Calculated properties

crystal	symmetry	case	method	result
HfTi2Ta3N6	No. 25	-1.5% [001] uniaxial strain	DFT-PBE	longest center-to-vertex distance in the Ti coordination polyhedron 2.244 angstrom; avg. transverse strain εT 0.488 %
ordered Zr0.2Ti0.8N	No. 71	external pressure of 1.5 GPa	DFT-PBEsol	longest center-to-vertex distance in the Ti coordination polyhedron 2.177 angstrom; ΔV/V0 -0.507 %
HfTiSi4	F222	at 5 GPa	DFT-PBE	longest center-to-vertex distance in the Ti coordination polyhedron 2.864 angstrom; ΔV/V0 -3.324 %
ZrTaTi2Si4	No. 65	+0.5% [100] uniaxial strain	DFT-PBEsol	longest center-to-vertex distance in the Ti coordination polyhedron 2.914 angstrom; avg. transverse strain εT -0.159 %
titanium orthosilicate	No. 12	+3% [010] uniaxial strain	DFT-r2SCAN	longest center-to-vertex distance in the Ti coordination polyhedron 1.959 angstrom; avg. transverse strain εT -0.757 %
FeB-type TiSi	Pnma	+3% uniaxial strain along [010]	DFT-PBE	longest center-to-vertex distance in the Ti coordination polyhedron 2.742 angstrom; avg. transverse strain εT -0.819 %
ordered Hf0.25Zr0.25Ti0.5Si0.5Ge0.5	No. 6	-3% isotropic strain within the (100) plane	DFT-r2SCAN	longest center-to-vertex distance in the Ti coordination polyhedron 2.917 angstrom; perpendicular strain ε⊥ along the (100) normal 2.879 %
ZrTiNbN3	Imm2	-2.25% uniaxial strain along [100]	DFT-PBE	longest center-to-vertex distance in the Ti coordination polyhedron 2.221 angstrom; avg. transverse strain εT 0.590 %
ordered Hf0.25Zr0.25Ti0.5O2	No. 6	-0.75% [010] uniaxial strain	DFT-PBEsol	longest center-to-vertex distance in the Ti coordination polyhedron 1.984 angstrom; avg. transverse strain εT 0.113 %
TiVSi4	P2/c	+1% uniaxial strain along [100]	DFT-r2SCAN	longest center-to-vertex distance in the Ti coordination polyhedron 2.755 angstrom; avg. transverse strain εT -0.259 %
ordered Hf0.25Ti0.75O2	No. 21	+2.25% [100] uniaxial strain	DFT-PBEsol	longest center-to-vertex distance in the Ti coordination polyhedron 2.039 angstrom; avg. transverse strain εT -0.940 %
WTi3Si2Ge2	Pm	-2.4% biaxial strain in the (001) plane	DFT-r2SCAN	longest center-to-vertex distance in the Ti coordination polyhedron 2.982 angstrom; perpendicular strain ε⊥ along the (001) normal 1.802 %
Sr3ZrTi2O9	No. 65	-0.75% isotropic strain within the (001) plane	DFT-r2SCAN	longest center-to-vertex distance in the Ti coordination polyhedron 2.017 angstrom; perpendicular strain ε⊥ along the (001) normal 0.422 %
Pb3ZrTi2O9	No. 25	-1% isotropic strain within the (001) plane	DFT-PBEsol	longest center-to-vertex distance in the Ti coordination polyhedron 2.001 angstrom; perpendicular strain ε⊥ along the (001) normal 2.250 %
ordered TiGa0.5Al0.5	No. 25	-	DFT (LDA)	longest center-to-vertex distance in the Ti coordination polyhedron 2.804 angstrom
Ti2CuAl3	No. 8	-0.75% isotropic strain within the (010) plane	DFT-r2SCAN	longest center-to-vertex distance in the Ti coordination polyhedron 2.942 angstrom; perpendicular strain ε⊥ along the (010) normal 0.764 %